Within HSE06 on r2SCAN geometries, an O atom (bonded to 1 In, 1 Ga and 1 Zn; to 2 In, 1 Ga and 1 Zn without the defect; 3.65 Å from the defect) at an O vacancy holding two H (charge 0; as two H on metals; the missing O was bonded to 2 Ga and 1 Zn; nearest metals Ga at 1.9 Å, Zn at 2.1 Å, Ga at 2.2 Å, In at 3.4 Å and Ga at 3.7 Å) in a-InGaZnO<sub>4</sub> at a low density of 5.24 g/cm³ (remark: such values missed their lab check; a learned potential made the glass) is found to have a ¹⁷O quadrupolar coupling constant C_Q of 3.64 MHz. An O atom (bonded to 2 Ga and 1 Zn; to 1 In, 2 Ga and 1 Zn without the defect; 3.96 Å from the defect) at interstitial H (charge -1; as a hydroxyl; nearest metals Zn at 2.3 Å, Zn at 2.4 Å, In at 2.5 Å, Zn at 2.8 Å and Zn at 3.1 Å) in amorphous mixed oxide of indium, gallium and zinc in the atomic proportions 1:1:2 was studied in LAK on r2SCAN geometries (remark: such values missed their lab check; a learned potential made the glass; metals trap two of the electrons, and in HSE06 such forms are almost never as stable as charge +1), where its ¹⁷O quadrupolar coupling constant C_Q equals 4.53 MHz.